First-principles data

Q: What does rev-vdW-DF2 give for the band of the Si-O stretch of OH bonded to Si (mixed with the bend of OH bonded to Si; motion of the slab's own bonds; 6 modes per cell) at the reacting site before the step O-H* + SiMe3(NC4H8) → O-SiMe2(NC4H8)* + CH4 on α-cristobalite SiO2(101) with 4.9 single silanols per nm² (1.6 nm² cell)?
A: The mean bond distance of the stretching bonds is 1.645 Å.